First-principles data

## La₂O₆PbTi (R3), bismuth replacing lead (Bi_Pb), substituted fraction x = 1/4
HSE06 results
calculated energy gap between occupied and unoccupied states: 1.705 eV
total magnetic moment per cell: 1 μ_B
maximum spin magnetic moment on a single atom: 0.177 μ_B

## AlAsGa₄Sb₄ (Imm2), neutral aluminum on the antimony site (Al_Sb) (site 1 of 4), cell size N_atoms = 30
DD-RSH-CAM results
calculated energy gap between occupied and unoccupied states: 0.000 eV

## titanium disulfide (TiS₂), niobium replacing titanium (Nb_Ti) in a sheet, substituted fraction x = 1/12
PBEsol results
calculated energy gap between occupied and unoccupied states: 0.000 eV

## SnGe12Si3 (Pm), neutral Si vacancy (site 1 of 3), 32-atom cell
GFN1-xTB (tight binding) results
calculated energy gap between occupied and unoccupied states: 0.000 eV